First-principles data

1. ZrMoSe2Te2 (Pm): DFT (PBE) (remark: doubtful: it includes the strain energy of another functional's geometry) formation energy per atom -0.61 eV/atom
2. Ti2VZrSi4 (Cmmm, No. 65): PET-OMat-S (machine-learned potential) formation energy per atom -0.47 eV/atom
3. VZnBaO4 (I4mm, No. 107): DFT (PBEsol) (remark: doubtful: it includes the strain energy of another functional's geometry) formation energy per atom -2.02 eV/atom
4. TaSiC2 (P63mc): SevenNet-l3i5 (machine-learned potential) formation energy per atom -0.01 eV/atom
5. GaInSe3 (R3c, No. 161): DFT (PBEsol) (remark: doubtful: it includes the strain energy of another functional's geometry) formation energy per atom -0.42 eV/atom
6. Ti2Ta2Al5Ni (P4mm): DFT-LDA (remark: doubtful: it includes the strain energy of another functional's geometry) formation energy per atom -0.41 eV/atom
7. NbTi2N3 (Pmmm, No. 47): DFT-LDA (remark: doubtful: it includes the strain energy of another functional's geometry) formation energy per atom -1.92 eV/atom
8. MnPdNaF6 (P4_2nm, No. 102): PBE+U formation energy per atom -2.39 eV/atom
9. AlFeBO4 (Pnma, No. 62): PBE+U formation energy per atom -2.71 eV/atom
10. Au3Sb (Pmm2): AM05 formation energy per atom 0.06 eV/atom
11. GaH2F (P4/mmm, No. 123): DFT (PBEsol) formation energy per atom -0.66 eV/atom
12. fluorite-type MgF2: DFT (PBE) formation energy per atom -3.39 eV/atom; vs experimental value: MgF2 (P42/mnm): formation enthalpy -263.5 kcal/mol (single crystal, 298 K)
13. Zn3Mn (P-6m2, No. 187): DFT-LDA (remark: not the ground state; doubtful) formation energy per atom 0.06 eV/atom
14. Na4SrSe2I2 (P4/mmm): DFT (PBEsol) formation energy per atom -1.26 eV/atom
15. SrCaZn4Bi4 (P2/m): SevenNet-l3i5 (machine-learned potential) formation energy per atom -0.29 eV/atom
16. Ca4SeTe3 (P-4m2, No. 115): MACE-MPA-0 (machine-learned potential) formation energy per atom -1.51 eV/atom
17. Au2As2S3TeSe2 (Cm): PBE+rVV10L (remark: doubtful: it includes the strain energy of another functional's geometry) formation energy per atom 0.05 eV/atom
18. ZnMgSe2 (P6_3mc, No. 186): PBEsol+D3(BJ) formation energy per atom -0.84 eV/atom
19. BPTe4 (I222): PBE+D3(BJ) formation energy per atom 0.31 eV/atom
20. FeCo9 (Amm2): PET-OMat-S (machine-learned potential) formation energy per atom 0.01 eV/atom
21. Rb3CsF2Br2 (I4/mmm, No. 139): rSCAN (remark: doubtful: it includes the strain energy of another functional's geometry) formation energy per atom -2.29 eV/atom
22. HgCdBr4 (P-4m2, No. 115): PBE+D3(BJ) formation energy per atom -0.81 eV/atom
23. ZnNa6Ge2 (C2/m, No. 12): r2SCAN meta-GGA formation energy per atom -0.16 eV/atom
24. KAg2BN2 (I4/mmm): DFT-LDA formation energy per atom -0.05 eV/atom
25. Ti3S4Se2 (P-3m1, No. 164): r2SCAN meta-GGA (remark: doubtful: it includes the strain energy of another functional's geometry) formation energy per atom -1.45 eV/atom
26. MoCu5 (Cm): DFT (PBE) (remark: doubtful: it includes the strain energy of another functional's geometry) formation energy per atom 0.24 eV/atom
27. Ag2In2SSe3 (C2): MACE-MPA-0 (machine-learned potential) formation energy per atom -0.44 eV/atom
28. Zn2Hg2S3Se (P3m1, No. 156): DFT (PBE) formation energy per atom -0.43 eV/atom
29. GaInBN3 (Amm2): DFT-LDA (remark: doubtful: it includes the strain energy of another functional's geometry) formation energy per atom -0.23 eV/atom
30. ZrHf4S2Se8 (P3m1, No. 156): PBE+D3(BJ) formation energy per atom -1.40 eV/atom
31. CoRbCsF4 (Pnma, No. 62): PBE+U formation energy per atom -2.71 eV/atom
32. BiBaO3 (Pm-3m, No. 221), initial space group: Pm-3m: DFT (PBE) formation energy per atom -1.75 eV/atom